Simulation summary

DFT-PBE run on Bi2O2S (I4/mmm), neutral Bi vacancy, 25-atom cell (remark: doubtful: the moment doesn't fit the electron count, so bands are partly filled on this k-mesh) finished: total magnetic moment per cell = 0.611 Bohr magnetons, largest local magnetic moment (spin contribution) = 0.121 Bohr magnetons